Formula, Symmetry, Case, Theory, Result, experimental value
trigonal CaMn2Sb2, P-3m1, -, GGA-PBE, lowest optical phonon at the zone centre (negative if imaginary) 57.78 cm⁻¹, -
SnO, -, "sheet, +1.2% uniaxial strain along a shortest lattice vector", PET-OMAD-S (machine-learned potential), lowest optical phonon at the zone centre (negative if imaginary) 108.8 cm⁻¹, -
tetragonal Ge2ZrNbO6, P4/mmm, -, SevenNet-0 (machine-learned potential), lowest optical phonon at the zone centre (negative if imaginary) -340.7 cm⁻¹, -
zinc-blende InAs, F-43m, "+2% uniaxial strain along [111], other dimensions held", GGA-PBE, lowest optical phonon at the zone centre (negative if imaginary) 193.6 cm⁻¹, -
Cs3HBr2, P-6m2, -, DFT-LDA, lowest optical phonon at the zone centre (negative if imaginary) 28.12 cm⁻¹, -
tetragonal Zr2Ni, I4/mcm, at 2 GPa, EAM (force field), lowest optical phonon at the zone centre (negative if imaginary) 97.47 cm⁻¹, -
Ruddlesden-Popper Ba2SnO4, I4/mmm, -2.4% biaxial strain in the (001) plane, vdW-DF-C09, lowest optical phonon at the zone centre (negative if imaginary) 102.8 cm⁻¹, -
tetragonal WSiC2, P-4m2, -, MACE-MPA-0 (machine-learned potential), lowest optical phonon at the zone centre (negative if imaginary) 194.8 cm⁻¹, -
trigonal SnSiC2, P3m1, -, MACE-MPA-0 (machine-learned potential), lowest optical phonon at the zone centre (negative if imaginary) 73.19 cm⁻¹, -
Cd4TeS3, P-43m, "+2.4% uniaxial strain along [111], other dimensions held", PET-MAD-S 1.6+D3(BJ) (machine-learned potential), lowest optical phonon at the zone centre (negative if imaginary) 45.17 cm⁻¹, -
trigonal Mg3ZnO4, P3m1, -, DFT-LDA, lowest optical phonon at the zone centre (negative if imaginary) 93.46 cm⁻¹; mean electronic relative permittivity 3.332; long-wavelength refractive index (mean over directions) 1.825; birefringence (extraordinary less ordinary index) -0.017, -
rhombohedral CsNaF2, R-3m, -, revPBE, lowest optical phonon at the zone centre (negative if imaginary) 85.03 cm⁻¹, -
monoclinic As2Se3, C2/m, -1% biaxial strain in the (100) plane, PET-OMat-S+D3(BJ) (machine-learned potential), lowest optical phonon at the zone centre (negative if imaginary) 56.77 cm⁻¹, -
MgI2, -, sheet, MS2, lowest optical phonon at the zone centre (negative if imaginary) 62.72 cm⁻¹, -
WMo2, Fmmm, "+1.5% biaxial strain in the (001) plane, other dimensions held", GGA-PBE, lowest optical phonon at the zone centre (negative if imaginary) 123.3 cm⁻¹, -
tetragonal RbKCl2, P4/mmm, -, PBE+D3(BJ), lowest optical phonon at the zone centre (negative if imaginary) 47.21 cm⁻¹; mean electronic relative permittivity 2.335; long-wavelength refractive index (mean over directions) 1.528; birefringence (extraordinary less ordinary index) -0.003, -
orthorhombic KLaRu2O6, Amm2, +2.4% biaxial strain in the (001) plane, MACE-MPA-0 (machine-learned potential), lowest optical phonon at the zone centre (negative if imaginary) 84.53 cm⁻¹, -
tetragonal Sn2STe, P4/mmm, at 2 GPa, GGA-PBE, lowest optical phonon at the zone centre (negative if imaginary) -106.5 cm⁻¹, -
2H-WSe2, -, +1% biaxial strain in the (0001) plane, PBE+D3(BJ), lowest optical phonon at the zone centre (negative if imaginary) 25.39 cm⁻¹; mean electronic relative permittivity 13.14; long-wavelength refractive index (mean over directions) 3.625, "unstrained WSe2 (P63/mmc): refractive index = 4.5 (at 589 nm, only one index listed)"
monoclinic RuNi3SiGe3, Pm, -, MACE-MPA-0 (machine-learned potential), lowest optical phonon at the zone centre (negative if imaginary) 100.8 cm⁻¹, -
InGa2PBi2, P3m1, -, PET-OMat-S (machine-learned potential), lowest optical phonon at the zone centre (negative if imaginary) 24.96 cm⁻¹, -
B20 CoSi, P2_13, -, PET-MAD-S 1.6 (machine-learned potential), lowest optical phonon at the zone centre (negative if imaginary) 186.5 cm⁻¹, -
Ca2RhVO6, P4/mmm, -, SevenNet-0 (machine-learned potential), lowest optical phonon at the zone centre (negative if imaginary) -142.0 cm⁻¹, -
cubic Ti4C3N, Pm-3m, -, PET-OMAD-S (machine-learned potential), lowest optical phonon at the zone centre (negative if imaginary) 274.7 cm⁻¹, -
orthorhombic Cu3PSb, Pmm2, -, PET-OMat-S (machine-learned potential), lowest optical phonon at the zone centre (negative if imaginary) 64.81 cm⁻¹, -
rhombohedral BaCdF4, R-3m, -, PET-MAD-S 1.6 (machine-learned potential), lowest optical phonon at the zone centre (negative if imaginary) 50.65 cm⁻¹, -
wurtzite AlP, P6_3mc, -2.4% biaxial strain in the (11-20) plane, MACE-MPA-0+D3(BJ) (machine-learned potential), lowest optical phonon at the zone centre (negative if imaginary) 97.36 cm⁻¹, -
BiSBr, -, "free-standing 2D crystal, +1.5% biaxial strain in its plane", PET-OMat-S (machine-learned potential), lowest optical phonon at the zone centre (negative if imaginary) -46.97 cm⁻¹, -
vacancy-ordered double perovskite Cs2SnCl6, -, -, DFT-LDA, lowest optical phonon at the zone centre (negative if imaginary) 58.12 cm⁻¹, -
cubic Ag2O, -, -1.6% biaxial strain in the (001) plane, GGA-PBEsol, lowest optical phonon at the zone centre (negative if imaginary) 41.20 cm⁻¹, -
4H-Si, -, -, Tersoff (force field), lowest optical phonon at the zone centre (negative if imaginary) 107.8 cm⁻¹, -
cubic TiTaCu2, Fm-3m, -, MACE-MPA-0 (machine-learned potential), lowest optical phonon at the zone centre (negative if imaginary) 88.55 cm⁻¹, -